DFT results

With PBEsol, we obtain for randomly placed Hf atoms on Al sites in NiAl (Pm-3m) (11.8 per 100 lattice sites, or 24% of the Al sites) (remark: not fully relaxed) an rms displacement u_rms of atoms from their lattice sites of 0.14 Å and an ε₁,max over all cells, relative to the perfect crystal at equal volume, ±2 points of 1.4 %.
Calculations on randomly placed Cl atoms on Al sites in CuAl2 (I4/mcm) (6.2 per 100 lattice sites, or 9% of the Al sites) with PBEsol (remark: the lattice partly rebuilt itself on relaxing) yield an rms displacement u_rms of atoms from their lattice sites of 0.42 Å and an ε₁,max over all cells, relative to the perfect crystal at equal volume, ±2 points of 1.3 %.